DFT results

## rutile SnO2 (P4_2/mnm), S-for-O substitution, charge state q = 0
HSE06 results
distance between S and its nearest Sn neighbour: 2.31 Å
spring constant for stretching between sulfur and the closest tin atom: 13.6 eV/Å²
interatomic distance r(S–Sn) to the 2nd through 3rd closest Sn atoms: 2.33 Å
S–Sn stretching force constant for the 2nd to 3rd nearest Sn atoms: 12.5 eV/Å²
distance between S and its nearest O neighbour: 2.81 Å
spring constant for stretching between sulfur and the closest oxygen atom: 4.2 eV/Å²

## near-interface V_O, SiO2 on the polar faces of Al0.25Ga0.75N, 1.1 Å into the amorphous SiO2 from interface 2, the N face, (000-1), of Al0.25Ga0.75N against SiO2, total charge 0, reaction: Si-Si + H2O → Si-OH + H-Si
HSE06 results
remark: one path at one site in one model; the bonds that change differ from those named; an end point may not be fully relaxed; the path dips below its end; the reactants have a lower arrangement; not checked against measurements
EFS − EIS: 0.26 eV

## clean silicon (111) surface with a 2×2 array of adatoms, reaction InCl3(g) → InCl2* + Cl* (dissociative adsorption; InCl2 goes to the Si rest atom and Cl to the Si adatom) at an adatom and the nearest rest atom (bare Si and bare Si), slab model with a 1.54 nm² lateral cell
r2SCAN+rVV10 results
r(In-Si), bond formed, in the product geometry: 2.55 Å
r(Cl-Si), bond formed, in the product geometry: 2.07 Å

## TiB2 (P6/mmm), Mn-for-B substitution
PBEsol on r2SCAN geometries results
magnetic moment on the Mn atom: 1.17 μ_B

## OH-terminated α-cristobalite SiO2(101) with 4.9 OH nm⁻² as single silanols, reaction O-H* + In(acac)3 → O-In(acac)2* + Hacac (first ligand exchange), simulation box cross-sectional area: 1.63 nm2
transition-state theory on r2SCAN+rVV10 results
remark: this method missed its lab check on barriers; a higher saddle may lie on the way; the products lie above the transition state
base-10 log of the elementary-step rate constant, in s⁻¹, from the adsorbed initial state at 100 °C: 9.7
base-10 log of the elementary-step rate constant, in s⁻¹, from the adsorbed initial state at 200 °C: 10.3
base-10 log of the elementary-step rate constant, in s⁻¹, from the adsorbed initial state at 300 °C: 10.7
base-10 log of the elementary-step rate constant, in s⁻¹, from the adsorbed initial state at 400 °C: 11.0

## clean NiO(100), etch step COF2(g) → COF (on 1 Ni and 1 O) + F (on 2 Ni), with the surface's Ni-O parted (COF2 breaking its C-F bond), periodic surface cell, 1.38 nm² in area
r2SCAN+rVV10 results
remark: not checked against measurements; no Hubbard U; the adsorbed state is a chemically bound adduct; the path starts from an adduct
adsorption energy before reaction (negative if bound): -1.15 eV

## glassy As2Se3, one triplet O2 molecule, at the bottleneck of one simulation cell, centered 1.95 Å from the nearest atom of the unperturbed glass, shortest guest–host contact O···As 2.74 Å
r2SCAN+rVV10 results
remark: a learned potential made the glass; the search can miss sites where the gas takes an electron or reacts; the top is approximate, as no saddle converged
hop length d over the migration barrier: 2.2 Å
max. net displacement of a matrix atom in the diffusion jump: 1.4 Å
barrier height of that single hop above the higher of its two minima, at coarser numerical settings: 0.03 eV
single-hop migration barrier from the deeper site (coarser settings): 0.24 eV

## the gas-phase oxidative addition Co(CO)3 + CH3OH → CoH(CH3O)(CO)3
ωB97M-V//ωB97X-D3(BJ) results
remark: this method missed its lab check on activation energies
H(TS) − H(separated reactants) at 298 K on the doublet (S = 1/2) surface: 94.0 kJ mol⁻¹